Computed values

1. TiN(111), with a full layer of O in the places of the next N, and H on one O in three, reaction O-H* + AlMe3 → O-AlMe2* + CH4 (first ligand exchange), 0.93 nm² cell: r2SCAN+rVV10 TS distance between the H and C atoms that become bonded 1.42 angstrom, TS distance between the Al and O atoms that become bonded 1.85 angstrom, TS bond length of the O–H bond that is cleaved 1.19 angstrom, TS bond length of the Al–C bond that is cleaved 2.13 angstrom, minimum possible magnitude of the imaginary frequency at the saddle point 929 cm-1